First-principles data

Within r2SCAN+rVV10, the reaction InCH3(g) + H* → InH(CH3)* (insertion in a surface bond) at a surface N atom on H-covered AlN(000-1) (three in four outer atoms covered by H, A = 1.00 nm²) is found to have a In-N distance at the transition state (a bond that the reaction forms) of 3.34 Å, a In-H distance at the transition state (a bond that the reaction forms) of 1.81 Å, a N-H distance at the transition state (a bond that the reaction breaks) of 1.84 Å and a lower bound on the transition state's imaginary frequency of 628 cm-1.